Computed values

Fr2CdSe2 (Ibam), Ga_Cd center, 1/6 substitution by r²SCAN+D4 (remark: doubtful: it includes the strain energy of another functional's geometry) => substitution energy 1.1 eV
gamma-Y2Si2O7 (P21/c), B substituting for Si, 1 in 8 by SevenNet-l3i5 (machine-learned potential) => substitution energy 3.8 eV
CoCuIn3 (P3m1), Al substituting for In (next to 3 Co and 3 Cu), 1 in 18 by SG4 => substitution energy -0.5 eV
LiLa2FeO6 (R-3), Ti substituting for Fe, 1 in 4 by r²SCAN (remark: not the ground state; doubtful) => substitution energy -3.9 eV
Ba2MgGa7 (P-4m2), Ag_Mg center, 1/4 substitution by r²SCAN => substitution energy 0.3 eV
PbZnSe2 (P6_3mc), Ga_Pb center, 1/8 substitution by HSE06 (remark: doubtful: it includes the strain energy of another functional's geometry) => substitution energy 0.6 eV
Ca4IrO6 (R-3c), Nb substituting for Ir, 1 in 4 by PBEsol => substitution energy -6.3 eV
δ-Pd2Al3 (P-3m1), vanadium dopant on an Al site (6-fold site), 1/18 substitution by HSE06 => substitution energy 1.6 eV
WRh3 (P63/mmc), Na substituting for W, 1 in 6 by PBEsol => substitution energy 2.3 eV
CaGa4O7 (C2/c), Ti substituting for Ga (site 2 of 2), 1 in 8 by r²SCAN => substitution energy -1.8 eV
BeH2O2 (P212121), Se substituting for O (site 2 of 2), 1 in 16 by r²SCAN => substitution energy 4.7 eV
Au4AgIn3Bi2 (P3m1), Sn_Bi center (11-fold site), 1/6 substitution by PET-OMat-S (machine-learned potential) => substitution energy -0.3 eV
AgInGeS4 (I-4), Cl_S center, 1/20 substitution by r²SCAN => substitution energy 0.4 eV
KNaTl2Br4 (P2/m), In_Tl center (site 1 of 2), 1/8 substitution by r²SCAN => substitution energy 0.5 eV
Sc9In3O2 (P-3m1), S substituting for O, 1 in 4 by HSE06 => substitution energy 2.5 eV
indium arsenide (InAs), Ru_In center, 1/16 substitution by PBEsol => substitution energy 2.0 eV